Ba4PdAg3 (space group Pmm2), point defect Au_Pd, substitution level 1/4 / r2SCAN+D3(BJ)-ATM / DOS within ~0.4 eV of E_F: 0.687 states/eV per atom
HfTiMo2N2 (space group Pm), neutral B interstitial, 24-atom cell / r2SCAN meta-GGA / largest displacement magnitude among host-lattice atoms: 0.151 Å
Hf4Ti2PdSb (space group Pm) / HISS / DOS within ~0.4 eV of E_F: 0.639 states/eV per atom / mixing enthalpy with respect to Pm-3 Ti6PdSb and Pm-3 Hf6PdSb: 23.96 meV per atom
Ba3Sn2O7 (space group I4/mmm) / GW (G₀W₀@r2SCAN) / calculated max. energy gap near E_F: 3.773 eV / calculated occupied-unoccupied gap: 3.773 eV
Ti4Co3NiSi4 (space group Pm) / r2SCAN meta-GGA / ΔH_f: -0.8 eV per atom
In2AlPSb2 (space group I-4m2), (100) surface, 8.8 Å film / HSE06 hybrid DFT / calculated bandgap energy: 1.4 eV
(10-10)-oriented Hf3AuCu2Zn3 surface (space group P-62m), 6.0 Å thick / BEEF-vdW (remark: doubtful: it includes the strain energy of another functional's geometry) / E_surf: 2.1 J/m^2
CdI2-type SiS2, point defect Rh_Si, substitution level 1/9 / PET-OMat-S+D3(BJ) (machine-learned potential) / substitutional energy: 0.6 eV
TlMnAsI6 (space group P312), point defect As_i^×, 27-atom host supercell, chemical potentials taken from the elemental phases / DFT-LDA (remark: doubtful: it includes the strain energy of another functional's geometry) / formation energy: 0.8 eV
MgPt4Ni4 (space group I4/mmm) / EAM (force field) / average volume per atom: 14 A^3/atom
In7AsSb6 (space group R3m), neutral Sb vacancy (site 5 of 6), 42-atom cell, from the pure elements / r2SCAN meta-GGA / formation energy: 2.7 eV
CaBiO2I (space group Cmcm) / r2SCAN meta-GGA / average volume per atom: 22 A^3/atom
CaAgBi (space group Cmc21) / HSE06 hybrid DFT / calculated bandgap energy: 0.2 eV
IrRh3P8 (space group P1) / HSE06 hybrid DFT / average volume per atom: 15 A^3/atom
In6Al7 (space group R-3m) / DFT (PBEsol) / B_0: 56 GPa
Sc6IrTe2 (space group P31m), point defect Pb_Ir, substitution level 1/6 / HSE06 hybrid DFT / DOS within ~0.4 eV of E_F: 0.719 states/eV per atom